β-Si₃N₄(0001) covered with NH₂ (6.0 nm⁻²) and NH (6.0 nm⁻²), band of the antisymmetric N-H stretch of weakly hydrogen-bonded NH2 bonded to Si (2 modes per cell) at the reacting site before the step N-H* + SiMe3Cl → N-SiMe2Cl* + CH4, in-plane cell area of 1.5 nm² by PBEsol (remark: such values missed their lab check in r2SCAN+rVV10) -> harmonic wavenumber (intensity-weighted mean) 3509 cm-1
H–Ge(111) (one Ge–H bond per surface Ge), band of the bend of GeH bonded to three Ge (2 modes per cell) at the reacting site before the step Ge-H* + HfCl4 → Ge-HfCl3* + HCl, in-plane cell area of 1.2 nm² by r2SCAN+rVV10 -> harmonic wavenumber (intensity-weighted mean) 562 cm-1, harmonic wavenumber with D in place of H 401 cm-1
alpha-quartz silicon dioxide in P3₂21, oxygen self-interstitial complexed with an oxygen self-interstitial (Oᵢ–Oᵢ), charge -2, C1 symmetry, local vibrational mode: the only one found about its light atoms, shared by the defect's O and O, in a phonon gap by HSE06 at r2SCAN's lattice (remark: its lab check passed, but had no case like this; further local modes may be missing) -> harmonic wavenumber 1014 cm-1
hydroxylated (1̄11)-oriented monoclinic HfO₂ surface with 2.3 × 10¹⁴ terminal and 2.3 × 10¹⁴ bridging OH per cm², band of the bend of OH bonded to two Hf (the lower in wavenumber of 2 such; one mode per cell) at the reacting site before the step Mo(CO)6 → Mo(CO)5* + CO, in-plane cell area of 1.3 nm² by r2SCAN+rVV10 (remark: such values missed their lab check in r2SCAN+rVV10) -> harmonic wavenumber 943 cm-1, harmonic wavenumber with D in place of H 686 cm-1
silicon (001) (clean, 2x1 reconstruction), band of the rock of PH2 bonded to Ge (one mode per cell) at the reacting site after the step PH3(g) → PH2* + H* (at the two atoms of one dimer (bare Ge and bare Ge)), in-plane cell area of 2.4 nm² by r2SCAN+rVV10 (remark: the product may have lower forms) -> harmonic wavenumber 688 cm-1, harmonic wavenumber with D in place of H 494 cm-1
gaseous OsF2⁺, sextet, cation of: osmium difluoride by ωB97X-D3(BJ) -> harmonic wavenumber (mode 1 of 4 in ascending order) 86 cm-1, harmonic wavenumber (mode 2 of 4 in ascending order) 90 cm-1, harmonic wavenumber (mode 3 of 4 in ascending order) 749 cm-1, harmonic wavenumber (mode 4 of 4 in ascending order) 765 cm-1
otherwise hydrogen-covered (112̄0) face of 4H-SiC, band of the bend of SiH bonded to three C (6 modes per cell) at the reacting site before the step SiH4(g) → SiH3* + H* (at two bonded surface atoms (bare Si and bare C)), in-plane cell area of 1.1 nm² by rev-vdW-DF2 (remark: less sure, as it couples to atoms that were held) -> harmonic wavenumber (intensity-weighted mean) 771 cm-1
corundum (aluminium oxide), magnesium on the aluminum site complexed with interstitial hydrogen (Mg_Al–Hᵢ), charge 0, C1 symmetry, local vibrational mode: the highest of 3, mainly a stretch of O-H by r2SCAN (remark: rough, as the stretch pulls hard on its neighbours) -> harmonic wavenumber 3090 cm-1, harmonic wavenumber (D in place of the defect's H) 2254 cm-1, harmonic wavenumber (¹⁸O in place of ¹⁶O at an O 1.00 Å from the defect's H) 3079 cm-1
hexagonal gallium(III) nitride, lithium on the gallium site (LiGa), charge 0, Cs but nearly C3v symmetry, local vibrational mode: the 2nd highest of 5, mainly a stretch of N-Li, in a phonon gap by RPBE at r2SCAN's lattice (remark: its lab check passed, but had no case like this) -> harmonic wavenumber 473 cm-1
clean AlN(10-10), band of the N-H stretch of NH bonded to three Al (one mode per cell) at the reacting site after the step N2H4(g) → N2H3* + H* (at two bonded surface atoms (bare Al and bare N)), in-plane cell area of 1.2 nm² by PBEsol (remark: the product may have lower forms) -> harmonic wavenumber 3348 cm-1